YScAl2O6 (P21/m)
functional: r2SCAN meta-GGA
formation energy per atom: -3.6 eV per atom